Computed values

Calculations on Na2KH2F [Amm2, orthorhombic] with r2SCAN yield an average electron effective mass of 0.74 m_0. With PBEsol+SOC, we obtain for magnesium telluromolybdate [P312, trigonal] (remark: doubtful) an average electron effective mass of 1.50 m_0. With PBEsol, we obtain for SnGeHgO2Cl2 [Cm, monoclinic] an average electron effective mass of 0.53 m_0. With r2SCAN, we obtain for BaSrTe2 [R3m] an average electron effective mass of 0.52 m_0. With r2SCAN, we obtain for barium sulfate [I4_1/amd, tetragonal] an average electron effective mass of 0.53 m_0. Calculations on Sr2AsPS6 [R3, rhombohedral] with mBEEF yield an average electron effective mass of 1.01 m_0. Calculations on Cs2SN2 [R-3m, rhombohedral] with WC yield an average electron effective mass of 0.96 m_0. Calculations on Mg7S3SeTe3 [R3m, rhombohedral] with PBEsol yield an average electron effective mass of 0.23 m_0. Calculations on Al2TeSe4 [I4/m, tetragonal] with r2SCAN yield an average electron effective mass of 0.72 m_0. With r2SCAN+D3(BJ)-ATM, we obtain for Hf3Sr2O8 [C2/m, monoclinic] (remark: doubtful) an average electron effective mass of 1.36 m_0. With LDA, we obtain for BaSr3Bi2O [Immm] an average electron effective mass of 0.08 m_0. Calculations on GaNi2Zr2Sb [I-42d, tetragonal] with r2SCAN (remark: doubtful) yield an average electron effective mass of 0.66 m_0. With mBEEF, we obtain for ZnCaBaAs2 [Cmc2_1, orthorhombic] an average electron effective mass of 0.32 m_0. Calculations on half-Heusler TiIrAs [F-43m] with r2SCAN yield an average electron effective mass of 0.24 m_0. With r2SCAN, we obtain for CdPb3S2Se2 [R-3m, rhombohedral] an average electron effective mass of 0.26 m_0. Calculations on Sc2O2ClBr [P4mm, tetragonal] with SOGGA yield an average electron effective mass of 2.32 m_0. With LDA, we obtain for Zn3Hg3Mg2S8 [P3m1, trigonal] an average electron effective mass of 0.09 m_0. With r2SCAN, we obtain for RbSnAs [P3m1] an average electron effective mass of 0.12 m_0. Calculations on Ag4CsRbP2 [I-4m2, tetragonal] with TM yield an average electron effective mass of 0.25 m_0. With PBEsol, we obtain for TiSi4C5 [P3m1, trigonal] an average electron effective mass of 1.17 m_0. With PBEsol, we obtain for scandium arsenate [Cmmm, orthorhombic] an average electron effective mass of 0.32 m_0. Calculations on ZrPtS3Se [Cm] with r2SCAN yield an average electron effective mass of 0.48 m_0. With rev-vdW-DF2, we obtain for CdRuCaH6 [Cm, monoclinic] (remark: doubtful) an average electron effective mass of 0.76 m_0. With TASK, we obtain for V2ScLuO8 [I-4m2, tetragonal] an average electron effective mass of 1.20 m_0. With BEEF-vdW, we obtain for YLa2F3At6 [Cm, monoclinic] an average electron effective mass of 4.08 m_0. With vdW-DF3-opt2, we obtain for NbKO2 [R3m, rhombohedral] (remark: doubtful) an average electron effective mass of 0.73 m_0. With r2SCAN, we obtain for GaNbF6 [Fm-3m] (remark: doubtful) an average electron effective mass of 6.84 m_0. With PBEsol, we obtain for Cu2SiSe3 [Cmc2_1, orthorhombic] an average electron effective mass of 0.08 m_0. Calculations on K2Pd3Se4 [Fmmm] with rMS-RPBEl yield an average electron effective mass of 0.74 m_0. Calculations on Sr2Sn3O8 [C2/m] with PBEsol yield an average electron effective mass of 0.35 m_0. Calculations on Al7P3As4 [R3m] with r2SCAN yield an average electron effective mass of 0.33 m_0. With HSE06, we obtain for AgMn2GaSe4 [I-42m] (remark: not the ground state) an average electron effective mass of 0.13 m_0.